Calculated properties

## stillwellite-type NdSiBO5 (space group P31, No. 144)
hybrid DFT (HSE06) results
density: 4.91 g/cm³
energy above competing phases: -19 meV/atom

## Ca3Ag2Sn3 (space group Cmcm)
DFT (r2SCAN) results
density: 5.49 g/cm³
energy above competing phases: 29 meV/atom
cohesive energy: 3.30 eV/atom
states at Fermi level: 0.38 per eV per atom

## hcp scandium
DFT (r2SCAN) results
density: 2.99 g/cm³
energy above competing phases: 0 meV/atom
cohesive energy: 4.03 eV/atom
states at Fermi level: 0.84 per eV per atom
experimental value: density = 2.99 g/cm³ (α, 293 K), cohesive energy = 390 kJ/mol, or 4.04 eV per atom (heat of atomization)

## N3SO2F (space group P212121)
r2SCAN+rVV10 results
density: 2.07 g/cm³
energy above competing phases: 353 meV/atom
cohesive energy: 3.93 eV/atom

## tiemannite (mercury(II) selenide)
r2SCAN+rVV10 results
density: 8.00 g/cm³
energy above competing phases: 24 meV/atom
cohesive energy: 1.95 eV/atom
states at Fermi level: 0.01 per eV per atom
experimental value: density = 8.3 g/cm³ (tiemannite), cohesive energy = 344 kJ/mol (heats of formation)

## RuRh4 (space group R-3m, No. 166)
optB86b-vdW results
density: 12.39 g/cm³
energy above competing phases: 13 meV/atom
states at Fermi level: 1.22 per eV per atom

## laitakarite (Bi4Se3) (space group R-3m)
rev-vdW-DF2 results
density: 8.29 g/cm³
energy above competing phases: 1 meV/atom
states at Fermi level: 0.08 per eV per atom

## Cs2Se3 (space group Cmc21, No. 36)
optB86b-vdW results
density: 4.58 g/cm³
energy above competing phases: -31 meV/atom

## CoInF6 (space group R-3)
DFT (r2SCAN) results
density: 4.56 g/cm³
energy above competing phases: 14 meV/atom
cohesive energy: 4.02 eV/atom

## ThCu4Al8 (space group I4/mmm, No. 139)
DFT (r2SCAN) results
density: 5.81 g/cm³
energy above competing phases: 14 meV/atom
cohesive energy: 4.17 eV/atom
states at Fermi level: 0.36 per eV per atom

## CoAl3O6 (space group R3, No. 146)
r2SCAN+U+rVV10 results
density: 4.62 g/cm³
energy above competing phases: 21 meV/atom

## Cu2ZnIn2S5 (space group C2221, No. 20)
DFT (r2SCAN) results
density: 4.63 g/cm³
energy above competing phases: 3 meV/atom
cohesive energy: 3.59 eV/atom

## wurtzite-stannite Cu2ZnGeS4 (space group Pmn21)
r2SCAN+rVV10 results
density: 4.46 g/cm³
energy above competing phases: 6 meV/atom
cohesive energy: 3.84 eV/atom
experimental value: density = 4.34 g/cm³ (orthorhombic)

## ScVNi2Sn2 (space group R3m, No. 160)
DFT (r2SCAN) results
density: 7.11 g/cm³
energy above competing phases: -11 meV/atom
cohesive energy: 4.54 eV/atom

## defect chalcopyrite zinc gallium sulfide
DFT (r2SCAN) results
density: 3.77 g/cm³
energy above competing phases: -30 meV/atom
cohesive energy: 3.58 eV/atom
experimental value: density = 3.8 g/cm³ (defect chalcopyrite, structure assignment uncertain)

## Sc4In2O9 (space group P-3c1)
r2SCAN+rVV10 results
density: 5.12 g/cm³
energy above competing phases: 42 meV/atom
cohesive energy: 6.39 eV/atom

## hexagonal zinc monoselenide
r2SCAN+rVV10 results
density: 5.34 g/cm³
energy above competing phases: -490 meV/atom
cohesive energy: 3.02 eV/atom
experimental value: density = 5.28 g/cm³ (wurtzite); ZnSe (F-43m): cohesive energy = 125 kcal/mol

## SrAl2Se4 (space group Cccm)
r2SCAN+rVV10 results
density: 4.09 g/cm³
energy above competing phases: -74 meV/atom
cohesive energy: 4.36 eV/atom

## monoclinic ScOF (space group P21/c)
DFT (r2SCAN) results
density: 3.87 g/cm³
energy above competing phases: -28 meV/atom
cohesive energy: 6.66 eV/atom

## rutile MnF2 (space group P42/mnm)
r2SCAN+U results
density: 3.89 g/cm³
energy above competing phases: -209 meV/atom
experimental value: density = 3980 kg/m³, or 3.98 g/cm³ (tetragonal, 298 K)

## kesterite CZSiS
r2SCAN+rVV10 results
density: 4.09 g/cm³
energy above competing phases: -19 meV/atom
cohesive energy: 4.07 eV/atom
experimental value: Cu2ZnSiS4 (orthorhombic wurtz-stannite, Pmn21): density = 3.94 g/cm³ (observed)

## copper(II) orthophosphate (Cu3(PO4)2) (space group P-1, No. 2)
r2SCAN+U results
density: 4.48 g/cm³
energy above competing phases: -14 meV/atom

## Mn6Co6Ga3Ge (space group R-3m, No. 166)
DFT (r2SCAN) results
density: 8.25 g/cm³
energy above competing phases: 44 meV/atom
cohesive energy: 3.98 eV/atom
states at Fermi level: 0.51 per eV per atom

## NaInCl3 (space group R3, No. 146)
r2SCAN+rVV10 results
density: 3.05 g/cm³
energy above competing phases: 32 meV/atom
cohesive energy: 3.15 eV/atom

## Hf3WN6 (space group Cmc21)
DFT (r2SCAN) results
density: 10.95 g/cm³
energy above competing phases: 47 meV/atom
cohesive energy: 7.04 eV/atom

## MgMo2O4 (space group Fd-3m, No. 227)
DFT (r2SCAN) results
density: 5.73 g/cm³
energy above competing phases: 185 meV/atom
cohesive energy: 5.55 eV/atom

## AlV3O9 (space group C2/c, No. 15)
r2SCAN+U results
density: 2.84 g/cm³
energy above competing phases: 8 meV/atom

## Mn7Fe (space group Fm-3m, No. 225)
DFT (r2SCAN) results
density: 6.79 g/cm³
energy above competing phases: 59 meV/atom
cohesive energy: 3.35 eV/atom
states at Fermi level: 0.68 per eV per atom

## Rh4Ge3As (space group Pm, No. 6)
DFT (r2SCAN) results
density: 9.61 g/cm³
energy above competing phases: -5 meV/atom
cohesive energy: 5.12 eV/atom
states at Fermi level: 0.27 per eV per atom

## Rb2Zn5As4 (space group Cmcm, No. 63)
DFT (r2SCAN) results
density: 5.45 g/cm³
energy above competing phases: 4 meV/atom
cohesive energy: 2.29 eV/atom

## Dy2Ni3Ga5 (space group Ibam, No. 72)
DFT (r2SCAN) results
density: 8.70 g/cm³
energy above competing phases: -8 meV/atom
states at Fermi level: 0.41 per eV per atom

## SrCdZn2S4 (space group I-42m, No. 121)
DFT (r2SCAN) results
density: 3.89 g/cm³
energy above competing phases: 163 meV/atom
cohesive energy: 3.34 eV/atom